Calculated properties

Formula, Symmetry, Method, Formation energy [eV/atom]
CsInP₂S₇, C2, r2SCAN+rVV10, -0.68
K2Ag3Cl8, P4/mmm, r2SCAN+rVV10, -1.10
CaNi₄GeP₂, P4/mmm, r²SCAN, -0.64
Rb₃Ni₂PaO₆, C2/m, r2SCAN+U, -2.08
SrPdP2O7, Imma, r²SCAN, -2.36
HfCrB₄, Pbam, r²SCAN, -0.69
Mn₂NbSi, Fm3̄m, r²SCAN, -0.23
NiPt₂Au, R3̄m, r²SCAN, -0.07
Hf₅In₄Al, P4/mmm, r²SCAN, -0.29
DyGa₃, P6₃/mmc, r²SCAN, -0.58
Ca₂AlVO₆, C2/m, r²SCAN, -3.12
RbBa₂ReO₆, P2₁/c, r²SCAN, -2.43